First-principles data

r²SCAN with spin-orbit coupling predicts that Li<sub>3</sub>Y<sub>2</sub>P<sub>3</sub> (space group R-3m) has a valence-band-edge spin splitting calculated with r²SCAN of 0.000 meV, a Rashba spin-orbit coupling strength at the top of the valence band in r2SCAN of 0.00 eV Å, a r2SCAN spin splitting at the conduction band minimum of 0.000 meV, a CBM Rashba splitting parameter calculated with r²SCAN of 0.00 eV Å and a valley splitting Δ<sub>v</sub> of the valence band edge at the r²SCAN level of 0.000 meV. r²SCAN with spin-orbit coupling predicts that LiAuI<sub>2</sub> (space group P3<sub>2</sub>21) has a valence-band-edge spin splitting calculated with r²SCAN of 3 meV, a r2SCAN spin splitting at the conduction band minimum of 3 meV, a CBM Rashba splitting parameter calculated with r²SCAN of 0.12 eV Å, a uniaxial spin fraction at the CB edge (r2SCAN) of 42 % and an overall proportion of CBM spin polarization along one axis from r2SCAN of 42 %.